Y8RuIrSe6 (space group Immm) was studied in OFR2 (remark: doubtful: it includes the strain energy of another functional's geometry), where its ΔHf equals -1.57 eV/atom.
CGe4Sn (space group Cm, No. 8) was studied in PBEsol, where its ΔHf equals 0.37 eV/atom.
CHf2Sb (space group R-3m, No. 166) was studied in PET-MAD-S 1.6 (machine-learned potential), where its ΔHf equals -0.87 eV/atom.
LaAu3 intermetallic (space group P63/mmc, No. 194) was studied in BEEF-vdW, where its ΔHf equals -0.71 eV/atom.
Within SevenNet-l3i5 (machine-learned potential), Cu2HgSiSSe3 (space group Cm) is found to have a ΔHf of -0.31 eV/atom.
Within HSE06, AsLi2SSe3Tl (space group Cm, No. 8) is found to have a ΔHf of -0.68 eV/atom.
Ca3Mg2AgTl6Al3 (space group F222) was studied in PBEsol, where its ΔHf equals -0.15 eV/atom.
Within HSE06, indium aluminum selenide (InAlSe2) (space group P-1, No. 2) (remark: doubtful: it includes the strain energy of another functional's geometry) is found to have a ΔHf of -0.77 eV/atom.
Within optB88-vdW, strontium indium arsenide (Sr2InAs2) (space group Cmc21, No. 36) (remark: doubtful: it includes the strain energy of another functional's geometry) is found to have a ΔHf of -0.97 eV/atom.
A sheet of NiSeS (space group R-3m) (1 layer) was studied in OFR2 (remark: doubtful: it includes the strain energy of another functional's geometry), where its ΔHf equals -0.32 eV/atom.
Within r²SCAN+SOC, BaAuSn intermetallic (space group P63/mmc, No. 194) is found to have a ΔHf of -0.78 eV/atom.
CsRbK2Na4Se4 (space group I4mm) was studied in optB88-vdW, where its ΔHf equals -1.32 eV/atom.
Within AM05, yttrium bismuth scandium oxide (Y5BiSc2O12) (space group P1, No. 1) (remark: doubtful: it includes the strain energy of another functional's geometry) is found to have a ΔHf of -3.25 eV/atom.
strontium copper sulfide (Sr2Cu3S5) (space group Immm, No. 71) was studied in PBEsol, where its ΔHf equals -0.92 eV/atom.
lanthanum boride (La3B4) (space group Immm, No. 71) was studied in r2SCAN, where its ΔHf equals -0.38 eV/atom.
Pb4SnS4Te (space group R3m) was studied in PBEsol, where its ΔHf equals -0.49 eV/atom.